Simulation summary

- GaAl6P3As4 (C2/m, #12): DFT-HSE06 electronic density of states near the Fermi level (within about 0.4 eV) 0.285 states/eV per atom
- HfNbPtS6 (P3m1, #156), with the lattice vectors of HfTiPtS6: DFT (LDA) electronic density of states near the Fermi level (within about 0.2 eV) 0.307 states/eV per atom
- CuAuSn (I4/mmm, #139): DFT-PBEsol (remark: without LO-TO splitting) ω_max(Γ) 183 1/cm
- Ti2ZnGe3 (Amm2, #38), under biaxial strain of +1% in the (100) plane: PET-OMAD-S (machine-learned potential) lowest optical phonon frequency at Γ (imaginary shown as negative) 82.65 1/cm
- InGa6As5Sb2 (Imm2, #44), at p = 4.5 GPa: TASK calculated band gap 0.99 eV
- TaRuNiCu (Pmmm, #47), under biaxial strain of -0.8% in the (001) plane: MS0 electronic density of states near the Fermi level (within about 0.2 eV) 0.229 states/eV per atom, mean Fermi speed 3.944 10⁵ m/s, E(ε) − E(0) 2.503 meV per atom, avg. in-plane stress (+ = tension) -3.702 GPa
- Pb2Zn3S2Se3 (R3m, #160): r2SCAN+rVV10+SOC (remark: doubtful: it includes the strain energy of another functional's geometry) heat of formation -0.63 eV/atom
- InPO4 (I4_1/amd, #141): DFT-HSE06 calculated direct gap Eg,dir 5.114 eV